Mg6SbAs3 (space group Cm) by PBE -> hole mass (harmonic mean over directions) 0.144 m_e, shear modulus (Hill average) 14.67 GPa, Young's modulus (Hill average) 39.26 GPa, highest zone-centre vibration of the computed cell 326.2 cm⁻¹, energy of mixing from Mg3Sb2 and Mg3As2 in the P-3m1 structure 15.65 meV/atom, Poisson's ratio (Hill average) 0.338
Sn4Se7S (space group R3m) by GLLB-SC (remark: doubtful) -> hole mass (harmonic mean over directions) 0.740 m_e
Sn3ZnO4 (space group Pmm2) by LAK -> hole mass (harmonic mean over directions) 0.510 m_e
Hf2ZrS4Se2 (space group C2/m), sheet, 1-layer-thick film by PBE+D3(BJ) -> hole mass (harmonic mean over directions) 0.219 m_e
epsilon-InSe, sheet, N = 2 layers by rSCAN -> hole mass (harmonic mean over directions) 2.325 m_e
In2TeSe (space group R3m), sheet, N = 3 layers by r2SCAN+D3(BJ) -> hole mass (harmonic mean over directions) 2.048 m_e
In2GaAlSeS5 (space group P1) by PBE -> hole mass (harmonic mean over directions) 0.683 m_e, energy of mixing from In2GaAlSe6 and In2GaAlS6 in the R3 structure 6.636 meV/atom
MoW2O9 (space group P-3m1) by PBE (remark: doubtful) -> hole mass (harmonic mean over directions) 1.699 m_e
ZnCdAl4Se8 (space group C2) by PBEsol+D3 (remark: doubtful) -> hole mass (harmonic mean over directions) 0.380 m_e
HfGe5N4O6 (space group Cm) by PBE (remark: doubtful) -> hole mass (harmonic mean over directions) 1.272 m_e
SnBiSbTe4 (space group C2/m) by r²SCAN -> hole mass (harmonic mean over directions) 0.156 m_e
Cs2O6BrCl (space group Cm) by PBE+D4 -> hole mass (harmonic mean over directions) 2.808 m_e